Simulation summary

| Crystal | Symmetry | Case | Theory | Remark | Result |
|---|---|---|---|---|---|
| ordered Hf0.2Zr0.8C | C2/m | neutral vacancy on the C sublattice (site 1 of 3), 30-atom supercell | r²SCAN+SOC | - | mean density of states in a window of roughly ±0.4 eV centred on EF 0.145 states/eV per atom |
| ScSbSe2Te | - | neutral Te-on-Sb antisite (site 3 of 3) in a sheet, 30-atom supercell | LDA | - | calculated maximum gap around the Fermi energy 0.242 eV; calculated gap between the highest occupied and lowest unoccupied levels 0.000 eV |
| rock-salt gallium monotelluride | - | Fe atom occupying a Ga lattice site, on 1 of 27 sublattice sites | HSE06 | doubtful | substitution energy E_sub 0.7 eV |
| (100)-oriented In2AlN3 surface | I-4m2 | 5.1 Å thick film | HSE06 | - | average distance from each atom to its closest neighbor 1.971 Å; slab thickness between the outermost nuclei 3.597 Å; shortest interatomic distance d_min 1.837 Å |
| ScFeAl5 | P4/mmm | Ni substituting for Fe, 1 in 4 | OFR2 | - | substitution energy E_sub -0.8 eV |
| Cr4NiGaS8 | I-4m2 | Bi substituting for S (next to 3 Cr and 1 Ni), 1 in 16 | r2SCAN | doubtful | mean density of states in a window of roughly ±0.4 eV centred on EF 0.303 states/eV per atom; spin polarisation in the vicinity of the Fermi level 39.12 %; net spin magnetic moment per cell 21.55 μ_B; maximum local spin moment 3.029 μ_B |
| Sr2Cu2SSeF2 | P4mm | - | PBEsol | doubtful | hole effective mass (harmonic mean over directions) 0.713 m₀ |
| TaCuGaAl | Pmmm | neutral vacancy on the Ta sublattice, 32-atom supercell | r²SCAN+SOC | - | mean density of states in a window of roughly ±0.4 eV centred on EF 0.271 states/eV per atom |
| (110)-oriented InGa2Sb3 surface | Cmc21 | 8.6 Å thick film | HISS | - | calculated E_gap 1.6 eV |
| LuInSe2 | Cm | - | PBEsol | doubtful: it relaxed to a cell whose proportions differ from the given one's by over 8% | mean atomic volume 26 A^3/atom |
| VB3 | C2/m | neutral V vacancy, 24-atom cell, V-rich | rMS-RPBEl | doubtful: it includes the strain energy of another functional's geometry | defect formation energy 4.6 eV |
| YGaO3 | R-3c | - | SevenNet-0 (machine-learned potential) | - | mean atomic volume 11 A^3/atom |